Computed values

Formula, Space group, System, Functional, Remark, Result
MgMoPd6, "P4/mmm, No. 123", "neutral Mo antisite on the Pd site (Mo_Pd) (next to 2 Mg, 2 Mo and 8 Pd), supercell of 32 atoms", DFT (PBEsol), -, D(E) averaged from about 0.4 eV below to about 0.4 eV above E_F 0.637 states/eV per atom
Os3O6BrCl5, "Fmm2, No. 42", -, rev-vdW-DF2, doubtful: it relaxed to a cell whose proportions differ from the given one's by over 8%, D(E) averaged from about 0.4 eV below to about 0.4 eV above E_F 0.665 states/eV per atom; mixing enthalpy with respect to I4/mmm OsO2Cl2 and I4/mmm OsO2Br2 -0.324 meV per atom
Sc2Nb2Fe2SiGe3, "Cm, No. 8", -, hybrid DFT (HSE06), -, D(E) averaged from about 0.4 eV below to about 0.4 eV above E_F 0.463 states/eV per atom
Sc4As3Te, "Cmmm, No. 65", "substitutional Lu impurity at the Sc site (Lu_Sc) (next to 5 As and 1 Te), site fraction 1/16", r2SCAN+SOC, -, D(E) averaged from about 0.4 eV below to about 0.4 eV above E_F 0.290 states/eV per atom
MgGdIn, "P-62m, No. 189", -, DFT (PBEsol), "doubtful: the average over energy may be far from the value at the Fermi level itself, and can even change the other way", D(E) averaged from about 0.4 eV below to about 0.4 eV above E_F 1.378 states/eV per atom; spin polarization near the Fermi level -69.99 %
RhPt3, "Fmmm, No. 69", -, hybrid DFT (HSE06), -, D(E) averaged from about 0.4 eV below to about 0.4 eV above E_F 1.165 states/eV per atom
HfNb2WC4, Cm, -, vdW-DF-cx, -, D(E) averaged from about 0.4 eV below to about 0.4 eV above E_F 0.338 states/eV per atom
Ti2PdN, P63/mmc, "neutral Ti vacancy, 32-atom cell", DFT (r2SCAN), -, D(E) averaged from about 0.4 eV below to about 0.4 eV above E_F 0.708 states/eV per atom
Rh2AgGa2, "P4/mbm, No. 127", "neutral vacancy on the Ag sublattice (V_Ag), supercell of 30 atoms", DFT (r2SCAN), -, D(E) averaged from about 0.4 eV below to about 0.4 eV above E_F 0.354 states/eV per atom
ZrBi, "P213, No. 198", "(001) face, 11.5 Å slab", DFT (LDA), -, D(E) averaged from about 0.4 eV below to about 0.4 eV above E_F 0.703 states/eV per atom
Y3Co2Al9, "Immm, No. 71", "neutral vacancy on the Al sublattice (V_Al) (10-fold site), supercell of 28 atoms", r2SCAN+rVV10+SOC, -, D(E) averaged from about 0.4 eV below to about 0.4 eV above E_F 0.460 states/eV per atom
Zr6CuTe2, P31m, "Cl substituting for Te, 1 in 12", hybrid DFT (HSE06), -, D(E) averaged from about 0.4 eV below to about 0.4 eV above E_F 0.451 states/eV per atom
PtNi5GeSi5, "Pm, No. 6", -, DFT (PBEsol), -, D(E) averaged from about 0.4 eV below to about 0.4 eV above E_F 0.283 states/eV per atom
Ti2Mn2NiRuAl2, "P-4m2, No. 115", -, BEEF-vdW, -, D(E) averaged from about 0.4 eV below to about 0.4 eV above E_F 0.912 states/eV per atom; spin polarization near the Fermi level -41.78 %; maximum spin magnetic moment on a single atom 2.594 Bohr magnetons
AuAg3, "I4/mmm, No. 139", "substitutional Hg impurity at the Au site (Hg_Au), site fraction 1/8", hybrid DFT (HSE06), -, D(E) averaged from about 0.4 eV below to about 0.4 eV above E_F 0.234 states/eV per atom
InAlAs2, Amm2, "Sn substituting for In (8-fold site), 1 in 12", DFT (r2SCAN), -, D(E) averaged from about 0.4 eV below to about 0.4 eV above E_F 0.312 states/eV per atom
Zr5TiZn6, "Cmmm, No. 65", -, DFT (PBEsol), -, D(E) averaged from about 0.4 eV below to about 0.4 eV above E_F 0.557 states/eV per atom; shear modulus (VRH average) 49.81 GPa; VRH Young's modulus 131.1 GPa; Poisson's ratio (Voigt–Reuss–Hill average) 0.316; polycrystalline longitudinal sound velocity 5.096 km/s; transverse sound velocity v_t of the polycrystalline aggregate 2.641 km/s
Ti8C5, R-3m, "Br substituting for C (site 2 of 3), 1 in 10", MS-PBEl, -, D(E) averaged from about 0.4 eV below to about 0.4 eV above E_F 0.476 states/eV per atom
Ba2RuRhGe2, "P-4m2, No. 115", "neutral Ge antisite on the Rh site (Ge_Rh), supercell of 24 atoms", DFT (PBEsol), -, D(E) averaged from about 0.4 eV below to about 0.4 eV above E_F 0.688 states/eV per atom
Zr4BN2, Cmcm, "F substituting for N, 1 in 12", hybrid DFT (HSE06), -, D(E) averaged from about 0.4 eV below to about 0.4 eV above E_F 0.281 states/eV per atom
FePdNi2N, P4/mmm, "Zn substituting for Fe, 1 in 6", DFT (PBEsol), -, D(E) averaged from about 0.4 eV below to about 0.4 eV above E_F 0.940 states/eV per atom; spin polarization near the Fermi level -40.25 %; net magnetic moment of the simulation cell (spin only) 19.43 Bohr magnetons; maximum spin magnetic moment on a single atom 2.628 Bohr magnetons
Ba3Bi4O12, "Im-3, No. 204", "neutral O self-interstitial (O_i), supercell of 38 atoms", SG4, -, D(E) averaged from about 0.4 eV below to about 0.4 eV above E_F 0.096 states/eV per atom
MnFe4PdNi4, "P4mm, No. 99", "substitutional Pt impurity at the Fe site (Pt_Fe) (site 2 of 4), with 12.5% platinum", OFR2, -, D(E) averaged from about 0.4 eV below to about 0.4 eV above E_F 0.733 states/eV per atom; spin polarization near the Fermi level -45.35 %; net magnetic moment of the simulation cell (spin only) 33 Bohr magnetons; maximum spin magnetic moment on a single atom 3.589 Bohr magnetons
Mg3AuN, "Pm-3m, No. 221", -, HISS, -, D(E) averaged from about 0.4 eV below to about 0.4 eV above E_F 0.258 states/eV per atom
Ba4La3YTe8, "R-3m, No. 166", "neutral La self-interstitial (La_i), supercell of 32 atoms", vdW-DF3-opt1, -, D(E) averaged from about 0.4 eV below to about 0.4 eV above E_F 0.556 states/eV per atom
V5Mo, P-3m1, -, DFT (r2SCAN), -, D(E) averaged from about 0.4 eV below to about 0.4 eV above E_F 1.348 states/eV per atom
Sc3Cu2Al7, "C2/m, No. 12", "neutral vacancy on the Sc sublattice (V_Sc) (16-fold site), supercell of 36 atoms", r2SCAN-L, -, D(E) averaged from about 0.4 eV below to about 0.4 eV above E_F 0.413 states/eV per atom
ZrB12, Fm-3m, -, DFT (r2SCAN), -, D(E) averaged from about 0.4 eV below to about 0.4 eV above E_F 0.096 states/eV per atom
Sc2Mn3Zn4, "Fmmm, No. 69", -, AM05, -, D(E) averaged from about 0.4 eV below to about 0.4 eV above E_F 0.755 states/eV per atom
Fe2CoNi5, Cmmm, -, mTASK, -, D(E) averaged from about 0.4 eV below to about 0.4 eV above E_F 0.487 states/eV per atom; spin polarization near the Fermi level -50.52 %; maximum spin magnetic moment on a single atom 3.263 Bohr magnetons
ScAgZn2, Fm-3m, -, r2SCAN-L, -, D(E) averaged from about 0.4 eV below to about 0.4 eV above E_F 0.388 states/eV per atom
Ag2In9Pb, "P1, No. 1", intermediate pair, DFT (r2SCAN), -, D(E) averaged from about 0.4 eV below to about 0.4 eV above E_F 0.417 states/eV per atom